Simulation summary

tetragonal AlCu2GaPd2Zr2 [P-4m2] by HSE06 -> density of electronic states g(E) within roughly 0.4 eV on either side of the Fermi level 0.304 states/eV per atom
orthorhombic MoPt2Si3 [Pmc21] by HSE06 -> density of electronic states g(E) within roughly 0.4 eV on either side of the Fermi level 0.152 states/eV per atom
Sc3AgIn2 [P-3m1] by HSE06 -> density of electronic states g(E) within roughly 0.4 eV on either side of the Fermi level 0.518 states/eV per atom
tetragonal Al3Rh [P42/mnm], neutral missing rhodium atom (VRh), 32-atom cell by PBEsol -> density of electronic states g(E) within roughly 0.4 eV on either side of the Fermi level 0.241 states/eV per atom
ZrNbGa [P4/nmm], neutral Nb vacancy, 24-atom cell by LDA -> density of electronic states g(E) within roughly 0.4 eV on either side of the Fermi level 0.865 states/eV per atom
triclinic Ag2Au8Cr [P-1] by optPBE-vdW (remark: not the ground state) -> density of electronic states g(E) within roughly 0.4 eV on either side of the Fermi level 0.369 states/eV per atom, degree of spin polarisation around E_F 18.04 %, maximum atom-resolved spin moment 3.534 Bohr magnetons
tetragonal P2PrRu2 [I4/mmm] by N12 -> density of electronic states g(E) within roughly 0.4 eV on either side of the Fermi level 0.950 states/eV per atom, degree of spin polarisation around E_F 53.52 %, maximum atom-resolved spin moment 2.046 Bohr magnetons
tetragonal CoNi4Pt5 [P4/mmm], platinum-site zinc (ZnPt) (site 2 of 3), 10% Zn by PBEsol -> density of electronic states g(E) within roughly 0.4 eV on either side of the Fermi level 1.347 states/eV per atom, degree of spin polarisation around E_F -33.94 %, net magnetic moment of the simulation cell (spin only) 10.67 Bohr magnetons, maximum atom-resolved spin moment 1.914 Bohr magnetons
rhombohedral MgSc3Se8Y3 [R-3m], neutral missing yttrium atom (VY), 30-atom cell by PBEsol -> density of electronic states g(E) within roughly 0.4 eV on either side of the Fermi level 0.272 states/eV per atom
rhombohedral InSb3SeTe5 [R3m] by r²SCAN+D3(BJ) -> density of electronic states g(E) within roughly 0.4 eV on either side of the Fermi level 0.127 states/eV per atom
FeCo2Ga [P4/mmm], neutral Fe vacancy, 32-atom cell by r²SCAN -> density of electronic states g(E) within roughly 0.4 eV on either side of the Fermi level 0.590 states/eV per atom, degree of spin polarisation around E_F -41.21 %, net magnetic moment of the simulation cell (spin only) 41.32 Bohr magnetons, maximum atom-resolved spin moment 3.043 Bohr magnetons
tetragonal Au2MgMn [P4/mmm] by PBEsol -> density of electronic states g(E) within roughly 0.4 eV on either side of the Fermi level 0.424 states/eV per atom, degree of spin polarisation around E_F -30.17 %, maximum atom-resolved spin moment 3.934 Bohr magnetons
rhombohedral Al2BaPt [R3m], neutral missing aluminum atom (VAl) (site 1 of 2), 32-atom cell by v2-sregTM -> density of electronic states g(E) within roughly 0.4 eV on either side of the Fermi level 0.661 states/eV per atom
hexagonal Pd6Si4Sr [P-6m2], neutral silicon-on-palladium antisite (SiPd) (11-fold site), 33-atom cell by r²SCAN -> density of electronic states g(E) within roughly 0.4 eV on either side of the Fermi level 0.372 states/eV per atom
cubic Ce4Rh12Si [Im-3m], neutral silicon-on-rhodium antisite (SiRh) (12-fold site), 34-atom cell by r²SCAN -> density of electronic states g(E) within roughly 0.4 eV on either side of the Fermi level 0.830 states/eV per atom
trigonal AlAuHf [P31m], neutral aluminum-on-hafnium antisite (AlHf), 27-atom cell by HSE06 -> density of electronic states g(E) within roughly 0.4 eV on either side of the Fermi level 0.227 states/eV per atom